Simulation summary

Formula & Symmetry & Functional & Bulk modulus [GPa] \\
\hline
VIr₂Rh & P4/mmm, tetragonal & BEEF-vdW & 286 \\
K6S2Se & I4/mmm & PET-OMat-S (machine-learned potential) & 17 \\